Calculated properties

| compound | symmetry | case | functional | remark | result |
|---|---|---|---|---|---|
| GaIn₅S₆ | - | nanosheet | GGA-PBE | doubtful | VBM depth below vacuum 6.43 eV |
| ordered Sn₀.₂₅Si₀.₇₅O₂ | C2 | +0.5% uniaxial deformation along [001] | LDA | - | effective mass of electrons 0.68 m_0 |
| Al₃C₅Hf₃ | P6₃/mmc | -1% biaxial strain parallel to (101̄0) | SevenNet-l3i5 (machine-learned potential) | - | V/N 11.8 Å^3/atom |
| Cu₃Ni | Cmmm | under an applied pressure of 1.5 GPa | WC | - | electronic DOS in a window of about ±0.2 eV centered on the Fermi energy 0.510 states/eV per atom; ⟨vF⟩ 5.467 10⁵ m/s |
| As₂Se₄Sn | - | nanosheet | GGA-PBEsol | doubtful: it includes the strain energy of another functional's geometry | E_form -0.18 eV atom⁻¹ |
| Zr2MoN3 | Immm | - | MACE-MPA-0 (machine-learned potential) | - | lowest optical phonon frequency at Γ (imaginary shown as negative) -92.42 1/cm |
| ordered Mg₀.₄Cd₀.₆Se₀.₂Te₀.₈ | R3m | - | PET-OMAD-S+D3(BJ) (machine-learned potential) | - | E_form -0.51 eV atom⁻¹ |
| SiV | F4̄3m | - | GGA-PBE | - | V/N 21.2 Å^3/atom |
| BaCuIrAs2 | I-4m2 | - | GGA-PBEsol | - | electronic DOS in a window of about ±0.4 eV centered on the Fermi energy 0.653 states/eV per atom |
| CaH4MgO4 | - | sheet | optB88-vdW | - | theoretical smallest direct gap 3.958 eV |
| titanium aluminide | P6̄m2 | - | GGA-PBE | - | lowest optical phonon frequency at Γ (imaginary shown as negative) 179.3 1/cm |
| MoRu | R-3m | - | GGA-PBEsol | - | crystallographic density Dx 11.39 g/cm3; average nearest-neighbor distance ⟨dNN⟩ 2.728 angstrom; lattice parameter a 2.728 angstrom; c 13.37 angstrom; mean bond length between the Mo site and its 12 nearest neighbours 2.729 angstrom |
| ordered CsPbCl₁.₅I₁.₅ | P4̄m2 | - | PBE+D3(BJ) | - | hole effective mass (harmonic mean over directions) 0.224 m_0 |
| Cs2CuAlI6 | P4/mmm | - | GGA-PBE | - | E_form -0.93 eV atom⁻¹ |
| TiGeSiO6 | P2 | -1.2% uniaxial strain along [001] | MACE-MPA-0 (machine-learned potential) | - | V/N 16.9 Å^3/atom |
| ordered Al₀.₂₅Ga₀.₇₅P₀.₅Sb₀.₅ | Cm | - | r2SCAN+rVV10 | - | electronic DOS in a window of about ±0.2 eV centered on the Fermi energy 0.294 states/eV per atom |
| AgGeLi₂ | R3̄m | under an applied pressure of 6 GPa | LDA | - | electronic DOS in a window of about ±0.4 eV centered on the Fermi energy 0.183 states/eV per atom |
| GeSn₂Te₆ | - | nanosheet | PET-OMat-S (machine-learned potential) | - | average in-plane Young's modulus of the sheet 16.97 N/m |
| CoNi₄Si₁₀ | R3̄m | - | GGA-PBE | - | V/N 13.3 Å^3/atom |
| hexagonal Ge2Bi2Te5 | P-3m1 | -0.5% biaxial strain in the (0001) plane | rev-vdW-DF2 | - | V/N 31.1 Å^3/atom |
| Al₂IN | P6̄m2 | - | r2SCAN+rVV10 | - | E_form -0.33 eV atom⁻¹ |
| CoMnSc₁₂Te₄ | P6̄2m | +2.25% biaxial strain parallel to (0001) | GGA-PBEsol | - | electronic DOS in a window of about ±0.4 eV centered on the Fermi energy 1.043 states/eV per atom; energy difference ΔE with respect to the unstrained lattice 9.600 meV/atom; mean in-plane stress σ∥ (positive = tensile) 3.192 GPa |
| Pt3NiSi4 | Pm | -1% biaxial strain in the (010) plane | PET-OMat-S (machine-learned potential) | - | V/N 14.4 Å^3/atom |
| PtNi6 | R-3m | spins ferromagnetic | GGA-PBE | - | E_form 0.03 eV atom⁻¹ |